Computed values

[r²SCAN+rVV10] single adatom of W on Cu(100) with one quarter of its top-layer sites taken by In (remark: the adatom is metastable, as it's lower once it enters or rearranges the surface; functionals disagree on its spin; the added element's arrangement is assumed): shortest adatom–Cu bond length at the global-minimum site = 2.45 Å, vertical distance above the outermost atom of the clean surface, at the minimum-energy site = 1.31 Å, Bader charge at the most stable site = 0.20 e, absolute Hirshfeld spin moment of the adatom at its most stable site = 3.34 μB